Calculated properties

According to rev-vdW-DF2, a cluster of 4 tungsten atoms on an octahedrally coordinated (1T) HfS2 monolayer (unreacted adsorbed state) (remark: the same calculation in r2SCAN+rVV10 missed its lab check; rests on an intact structure that is metastable against reacting with the surface; the flat form isn't level) has an energy of the heaped or upright form less the flat-lying form of -0.25 eV.